First-principles data

HfO2 (space group Pca21), Ta on Hf's site next to interstitial H, charge -3, spin 1/2, about C1 symmetry, nucleus: Ta with 1 H at 1.79 Å and 6 O at 2.11 to 2.35 Å, part of the defect and with the most spin | HSE06 hybrid DFT (remark: transition-metal guests' couplings missed their lab check; much of the isotropic part may be the PAW potential's error; the PAW potential made test molecules' isotropic parts too large; the electron may be partly the host's own; the orbital term is left out, and may be large; the isotropic part lacks core polarization; in a test radical the isotropic part was over 25% off the all-electron value) | principal ¹⁸¹Ta hyperfine value (smallest in size): -196 MHz | principal ¹⁸¹Ta hyperfine value (middle in size): -325 MHz | principal ¹⁸¹Ta hyperfine value (largest in size): -362 MHz